{"formula": "BeO (wurtzite, P6_3mc)", "case": "σ_ij = 0 for all components", "xc": "r²SCAN+rVV10", "effective CN of Be": 4.0, "average bond distance of Be to its bonded neighbors [Å]": 1.642, "effective CN of O": 4.0, "average bond distance of O to its bonded neighbors [Å]": 1.642}
{"formula": "polar orthorhombic (Pca21) ZrO2 with Be on 6.25% of the cation sites and compensating vacancies on 3.12% of the O sites", "case": "stress-free, one quasi-random Zr30Be2O62 cell", "xc": "r²SCAN+rVV10", "effective CN of Be": 3.0, "average bond distance of Be to its bonded neighbors [Å]": 1.561, "effective CN of Zr": 6.6, "average bond distance of Zr to its bonded neighbors [Å]": 2.139, "effective CN of O": 3.1, "average bond distance of O to its bonded neighbors [Å]": 2.081}
{"formula": "tetragonal (P42/nmc) ZrO2 with Be on 3.12% of the cation sites and compensating vacancies on 1.56% of the O sites", "case": "clamped to the polar phase's (001) plane at -2% biaxial strain, in its own lowest orientation, one quasi-random Zr31BeO63 cell", "xc": "r²SCAN+rVV10", "effective CN of Be": 3.9, "average bond distance of Be to its bonded neighbors [Å]": 1.676, "effective CN of Zr": 6.7, "average bond distance of Zr to its bonded neighbors [Å]": 2.143, "effective CN of O": 3.3, "average bond distance of O to its bonded neighbors [Å]": 2.118}
{"formula": "(Be, F) co-doped anatase TiO2 (1 Be_Ti + 2 F_O in 8 f.u.)", "case": "most favorable arrangement found, P1 symmetry, no external stress", "xc": "r²SCAN+rVV10", "remark": "not checked against measurements", "effective coordination number (ECN) of beryllium": 3, "maximum displacement of beryllium atoms from their ideal sites [Å]": 0.90, "maximum displacement of oxygen atoms from their ideal sites [Å]": 0.25, "maximum displacement of fluorine atoms from their ideal sites [Å]": 0.28}